Simulation summary

- F-43m InSb(100) on P-4m2 InGaSb2(001) [zincblende (100)], fit 4: r²SCAN+rVV10 with dielectric-dependent hybrid r²SCAN band edges (remark: not checked against measurements) band offset VBM(InSb) − VBM(InGaSb$_{2}$) -0.10 eV, band offset CBM(InSb) − CBM(InGaSb$_{2}$) -0.09 eV
- Pm-3m YPt3(110) on P42/mnm MnF2(100): r²SCAN+rVV10 shortest interatomic distance across the interface 2.19 angstrom, interfacial dipole energy -1.01 eV
- P-6m2 NbN(10-10) on R3m InSe(0001): r²SCAN+rVV10 shortest interatomic distance across the interface 3.24 angstrom, interfacial dipole energy 0.03 eV
- tetragonal TiAl$_{3}$(001) on a tetragonal AgYTe$_{2}$(100) substrate: r²SCAN+rVV10 (remark: this method failed a lab check: work of separation) work of interfacial separation 1.53 J m-2
- interface between HfGa$_{2}$ and CdZnTe$_{2}$(001): r2SCAN interface energy E$_{int}$ 0.67 J m-2
- cubic AlAs(111)A on a cubic GaP(111)B substrate, coincidence cell 3: r²SCAN+rVV10 work of separation (WoS) 2.84 J m-2, shortest interatomic distance across the interface 2.36 angstrom, dipole at the interface -0.61 eV
- cubic TiPtSn(100)/tetragonal AgAlSe$_{2}$(101) interface: r²SCAN+rVV10 with HSE06 band edges band offset VBM(TiPtSn) − VBM(AgAlSe$_{2}$) 0.64 eV, band offset CBM(TiPtSn) − CBM(AgAlSe$_{2}$) -0.47 eV
- interface between Mg$_{2}$La and AlGaSb$_{2}$(110): r2SCAN interface energy E$_{int}$ -0.94 J m-2